Calculated properties

Calculations on the (11-20) HfN2W surface in P-6m2, no. 187 (8.8 Å film) with GGA-PBE yield an average distance from each atom to its closest neighbor of 2.130 Å, a vertical distance between the film's topmost and bottommost nuclei of 7.553 Å and a shortest interatomic distance of 2.018 Å.
With GGA-PBE, we obtain for the (010) AlAs3GaIn3N2 surface in Cm, no. 8 (3.9 Å film) an average distance from each atom to its closest neighbor of 2.127 Å, a vertical distance between the film's topmost and bottommost nuclei of 4.165 Å and a shortest interatomic distance of 1.826 Å.
With GGA-PBEsol, we obtain for the (010) Ni2Pd surface in Immm, no. 71 (7.0 Å film) an average distance from each atom to its closest neighbor of 2.468 Å, a vertical distance between the film's topmost and bottommost nuclei of 5.310 Å and a shortest interatomic distance of 2.435 Å.
With GGA-PBEsol, we obtain for the (11-20) surface of Mn2SSe in P3m1 (8.0 Å film) (remark: not the ground state) an average distance from each atom to its closest neighbor of 2.382 Å, a vertical distance between the film's topmost and bottommost nuclei of 6.601 Å and a shortest interatomic distance of 2.319 Å.
Calculations on a slab model of the (0001) surface of Cu (copper) (about 14 Å thick, with Ag for the outermost Cu) with GGA-PBEsol yield an average distance from each atom to its closest neighbor of 2.516 Å, a height difference Δz between the highest and lowest atoms of 12.88 Å and a nearest-neighbour distance from a substitution site to the rest of the slab of 2.759 Å.
Calculations on the (11-20) surface of InAlAsSb in P3m1 (6.5 Å film) with GGA-PBEsol yield an average distance from each atom to its closest neighbor of 2.541 Å, a vertical distance between the film's topmost and bottommost nuclei of 4.871 Å and a shortest interatomic distance of 2.421 Å.
Calculations on the (010) Al3As3Ga2Sb2 surface in Cm, no. 8 (4.2 Å film) with GGA-PBE yield an average distance from each atom to its closest neighbor of 2.477 Å, a vertical distance between the film's topmost and bottommost nuclei of 2.962 Å and a shortest interatomic distance of 2.420 Å.
With GGA-PBEsol, we obtain for the (11-20) AlGaInP3 surface in P3m1, no. 156 (7.9 Å film) an average distance from each atom to its closest neighbor of 2.365 Å, a vertical distance between the film's topmost and bottommost nuclei of 6.777 Å and a shortest interatomic distance of 2.323 Å.
Calculations on the (0001) alpha-dititanium trioxide surface (9.3 Å film) with GGA-PBEsol yield an average distance from each atom to its closest neighbor of 1.930 Å, a vertical distance between the film's topmost and bottommost nuclei of 7.926 Å and a shortest interatomic distance of 1.824 Å.
With rVV10, we obtain for a two-dimensional crystal of SiP (silicon monophosphide) in C2/m, no. 12 (1 layer) an average distance from each atom to its closest neighbor of 2.289 Å, a height difference Δz between the highest and lowest atoms of 4.718 Å, a lattice constant a of 3.554 Å and a b of 20.65 Å.
Calculations on the (11-20) AlGa3Sb4 surface in P3m1, no. 156 (10.8 Å film) with GGA-PBEsol yield an average distance from each atom to its closest neighbor of 2.632 Å, a vertical distance between the film's topmost and bottommost nuclei of 9.168 Å and a shortest interatomic distance of 2.603 Å.
Calculations on the (11-20) PbSSnTe surface in R3m, no. 160 (4.4 Å film) with GGA-PBE yield an average distance from each atom to its closest neighbor of 2.761 Å, a vertical distance between the film's topmost and bottommost nuclei of 2.229 Å and a shortest interatomic distance of 2.645 Å.
With PBE+D3(BJ), we obtain for a sheet of HfTaPtSe6 in Cm (2 layers) an average distance from each atom to its closest neighbor of 2.549 Å, a height difference Δz between the highest and lowest atoms of 9.371 Å and a mean spacing of neighbouring layers of 6.020 Å.
With GGA-PBEsol, we obtain for a (110)-oriented surface of In (indium metal) in Im-3m, no. 229 (15.8 Å film) an average distance from each atom to its closest neighbor of 3.193 Å, a vertical distance between the film's topmost and bottommost nuclei of 13.08 Å and a shortest interatomic distance of 3.179 Å.
Calculations on the (010) surface of HfZr2CN2 in Imm2 (4.6 Å film) with GGA-PBE yield an average distance from each atom to its closest neighbor of 2.207 Å, a vertical distance between the film's topmost and bottommost nuclei of 2.356 Å and a shortest interatomic distance of 2.162 Å.
With r²SCAN, we obtain for the (110) surface of YPaO4 in I41/amd (5.7 Å film) an average distance from each atom to its closest neighbor of 2.172 Å, a vertical distance between the film's topmost and bottommost nuclei of 3.936 Å and a shortest interatomic distance of 2.099 Å.
Calculations on the (001) Si6Ta2V surface in C222, no. 21 (13.0 Å film) with GGA-PBE yield an average distance from each atom to its closest neighbor of 2.547 Å, a vertical distance between the film's topmost and bottommost nuclei of 10.96 Å and a shortest interatomic distance of 2.512 Å.
With LDA, we obtain for a (110) film of SiO2 (about 12 Å thick, with S for the outermost O) an average distance from each atom to its closest neighbor of 1.634 Å, a height difference Δz between the highest and lowest atoms of 12.52 Å and a nearest-neighbour distance from a substitution site to the rest of the slab of 1.932 Å.
With GGA-PBEsol, we obtain for the (010) FeSSb surface in P2_1/c, no. 14 (5.8 Å film) (remark: doubtful) an average distance from each atom to its closest neighbor of 2.265 Å, a vertical distance between the film's topmost and bottommost nuclei of 4.694 Å and a shortest interatomic distance of 2.121 Å.
With r²SCAN, we obtain for the (010) Al2GaInSeTe3 surface in Immm, no. 71 (8.8 Å film) an average distance from each atom to its closest neighbor of 2.841 Å, a vertical distance between the film's topmost and bottommost nuclei of 6.256 Å and a shortest interatomic distance of 2.718 Å.
Calculations on the (11-20) HgSe2Zn surface in P3m1, no. 156 (4.1 Å film) with GGA-PBEsol yield an average distance from each atom to its closest neighbor of 2.418 Å, a vertical distance between the film's topmost and bottommost nuclei of 2.711 Å and a shortest interatomic distance of 2.369 Å.
With GGA-PBEsol, we obtain for the (0001) hcp elemental cadmium surface (22.6 Å film) an average distance from each atom to its closest neighbor of 2.939 Å, a vertical distance between the film's topmost and bottommost nuclei of 19.68 Å and a shortest interatomic distance of 2.939 Å.
With r²SCAN, we obtain for the (111) surface of Cr in Im-3m (4.1 Å film) an average distance from each atom to its closest neighbor of 2.156 Å, a vertical distance between the film's topmost and bottommost nuclei of 2.760 Å and a shortest interatomic distance of 2.093 Å.
With GGA-PBEsol, we obtain for the (010) GeSiTiZr surface in P2_1/m, no. 11 (7.4 Å film) an average distance from each atom to its closest neighbor of 2.541 Å, a vertical distance between the film's topmost and bottommost nuclei of 5.880 Å and a shortest interatomic distance of 2.381 Å.
With GGA-PBEsol, we obtain for the (11-20) Ag2BrCl2Li surface in P3m1, no. 156 (3.8 Å film) an average distance from each atom to its closest neighbor of 2.393 Å, a vertical distance between the film's topmost and bottommost nuclei of 3.400 Å and a shortest interatomic distance of 2.244 Å.
Calculations on a (11-20)-oriented surface of ScAlO3 (scandium orthoaluminate) in R3c, no. 161 (5.1 Å film) with GGA-PBE yield an average distance from each atom to its closest neighbor of 1.875 Å, a vertical distance between the film's topmost and bottommost nuclei of 4.261 Å and a shortest interatomic distance of 1.785 Å.
With GGA-PBEsol, we obtain for the (10-10) wurtzite indium monoantimonide surface (4.0 Å film) an average distance from each atom to its closest neighbor of 2.804 Å, a vertical distance between the film's topmost and bottommost nuclei of 2.233 Å and a shortest interatomic distance of 2.804 Å.
Calculations on a (111) film of Pd (about 13 Å thick, with Au for the outermost Pd) with GGA-PBEsol yield an average distance from each atom to its closest neighbor of 2.740 Å, a height difference Δz between the highest and lowest atoms of 11.52 Å and a nearest-neighbour distance from a substitution site to the rest of the slab of 2.862 Å.
With GGA-PBE, we obtain for the (11-20) Hg2SeTe surface in P3m1, no. 156 (6.9 Å film) an average distance from each atom to its closest neighbor of 2.702 Å, a vertical distance between the film's topmost and bottommost nuclei of 5.064 Å and a shortest interatomic distance of 2.632 Å.
Calculations on a sheet of In2SeS in P-3m1 (2 layers) with PBE+D3(BJ) yield an average distance from each atom to its closest neighbor of 2.596 Å, a height difference Δz between the highest and lowest atoms of 13.44 Å and a mean spacing of neighbouring layers of 8.069 Å.
With GGA-PBE, we obtain for the (110) chalcopyrite AISe surface in I-42d, no. 122 (8.8 Å film) an average distance from each atom to its closest neighbor of 2.588 Å, a vertical distance between the film's topmost and bottommost nuclei of 7.508 Å and a shortest interatomic distance of 2.522 Å.
With GGA-PBEsol, we obtain for the (110) Cs2I3Rb surface in I4/mmm, no. 139 (15.1 Å film) an average distance from each atom to its closest neighbor of 3.691 Å, a vertical distance between the film's topmost and bottommost nuclei of 11.41 Å and a shortest interatomic distance of 3.607 Å.